First-principles data

HfSnSiGeO8 (Imm2); HSEsol (remark: doubtful: it includes the strain energy of another functional's geometry); E_mix (ref. Sn2SiGeO8 and Hf2SiGeO8, both Immm): 10.37 meV/atom